Computed values

the reaction [Ce(HO₂)(H₂O)₆]²⁺ ⇌ [Ce(HO₂)(OH)(H₂O)₅]⁺ + H⁺ in aqueous solution (ligand, in any protonation state: peroxide) was studied in PBE0-D3(BJ)/SMD//B3LYP-D4 with no outer waters and a literature proton hydration energy (remark: the same calculation in ωB97M-V/SMD missed its lab check; the method's mean absolute error on like measurements is 4.1 log units), where its pK_a at 25 °C equals 12.3.
a free-standing Hf₀.₅Zr₀.₅O₂ slab (parent phase: polar orthorhombic Pca21, orientation: (011), cation layers: 7) (polar axis along c, alternating Hf and Zr planes, clean surfaces) was studied in HSE06 on r2SCAN+rVV10 geometries (remark: this method missed its lab check; it may have no barrier to the lower form; only metastable; the k-mesh can miss a band edge), where its ionisation potential from the bulk valence band maximum at the positively polarised face equals 6.10 eV and its ionisation energy from the bulk band edge (polarisation's negative face) equals 8.06 eV.
An isolated [110] nanowire with a diameter of 1.32 nm, made of CoSi₂ (Fm3̄m) (41-atom Co₁₄Si₂₇ repeat unit) was studied in r²SCAN, where its N_broken/N_bulk for bonds no longer than 2.76 Å in the ideal cut equals 17 % and its share of atoms with fewer nearest neighbours than in the bulk (ideal cut) equals 59 %.
Within DD-PBE0 on HSE06 geometries, an In-site vacancy in InGaZnO₄ (P2/m) (Ga and Zn ordered in rows, charge 0, spin 1/2, on the In site with 6 O at a mean 2.19 Å, about C1 symmetry, nucleus: In with 6 O at 2.08 to 2.39 Å, 3.13 Å from the atom with the most spin) (remark: the state is in doubt) is found to have an e²Qq/h of ¹¹⁵In of 209 MHz and a spin-up minus spin-down electron count in the atom's Voronoi cell of -0.001 electrons.
Within r2SCAN-D4//ωB97X-D3(BJ), the gas-phase ion-pair formation e⁻ + ZnCl2(PMe3) → ZnCl2⁻ + PMe3⁺ + e⁻ (remark: not checked against measurements) is found to have a thermochemical threshold E_th(0 K) of 7.45 eV.
Within RPBE//rev-vdW-DF2, the bond-breaking step that turns adsorbed SiH₃F into adsorbed SiH₂F plus hydrogen adatom on Co/Si-terminated CoSi(100) (remark: not checked against measurements) is found to have a Δ_rE for separately adsorbed species of -0.25 eV.
Within r²SCAN, an In atom (bonded to 5 O; 2.09 Å from the defect) at an O vacancy (charge +2; the missing O was bonded to 3 In and 1 Zn; nearest metals In at 2.1 Å, In at 2.4 Å, Zn at 2.5 Å, In at 2.8 Å and Zn at 3.1 Å) in amorphous InGaZnO_x (In/Ga/Zn molar ratio 2/1/1) (remark: not checked against measurements; a learned potential made the glass; includes a lasting rearrangement of the glass; without the cell's charged background, about 0.2 eV higher per unit of positive charge; with the core hole its sign may differ) is found to have an In 1s binding energy shift in the initial-state approximation, relative to the In mean in the pristine film of -0.19 eV and an In 1s binding energy shift in the initial-state approximation, relative to the same atom without the defect of -0.14 eV.
A Si dopant on a Sb site in AlSb (F4̄3m) (q = -1, n_def = 1 × 10²⁰ cm⁻³, no scattering by free carriers) was studied in PBEsol (partly with r2SCAN force constants) + T-matrix and Boltzmann transport (remark: the same calculation in r2SCAN missed its lab check on dopants that give free carriers), where its mode-averaged phonon scattering rate at 0.5 THz due solely to defect-induced mass disorder equals 0.046 ns⁻¹, its mode-averaged phonon scattering rate at 1 THz due solely to defect-induced mass disorder equals 0.79 ns⁻¹, its mode-averaged phonon scattering rate at 1.5 THz due solely to defect-induced mass disorder equals 6.8 ns⁻¹, its mode-averaged phonon scattering rate at 2 THz due solely to defect-induced mass disorder equals 29 ns⁻¹ and its mode-averaged phonon scattering rate at 3 THz due solely to defect-induced mass disorder equals 110 ns⁻¹.
CrB-type MoB (r2SCAN-optimized geometry with lattice parameters c < a < b) was studied in LAK, where its Sharvin conductance per unit area through the (111) plane equals 1.04 ×10¹⁵ S/m².
An O atom (bonded to 1 In and 2 Zn; 2.82 Å from the defect) at interstitial H (charge -1; as H on metal; nearest metals Zn at 1.6 Å, Zn at 1.7 Å, Ga at 2.3 Å, Zn at 2.8 Å and In at 3.1 Å) in amorphous InGaZnO_x (In/Ga/Zn molar ratio 1/3/6) was studied in HSE06 on r2SCAN geometries (remark: such values missed their lab check; a learned potential made the glass; usually not the lowest form at this charge), where its ¹⁷O quadrupolar coupling constant C_Q equals 4.13 MHz.
Within r²SCAN, an O atom (bonded to 1 Ga and 3 Zn at 1.82 to 2.01 Å) in amorphous InGaZnO_x (In/Ga/Zn molar ratio 1/1/4) (defect-free, melt-quenched sample 3) (remark: such values missed their lab check; a learned potential made the glass) is found to have a ¹⁷O quadrupolar coupling constant C_Q of -2.92 MHz and an electric field gradient asymmetry parameter of 0.76.
the elementary step CH₃CH₂CHC* → CH₃CHCHC* + H* on the NiSi(111) surface was studied in non-spin-polarized r2SCAN+rVV10//rev-vdW-DF2 in VASP (remark: the same calculation in rev-vdW-DF2 missed its lab check; these minima needn't be the lowest), where its E_TS − E_min, with min the local minimum just before the transition state equals 1.255 eV and its activation energy for the back reaction from the local minimum just after the saddle point equals 0.531 eV.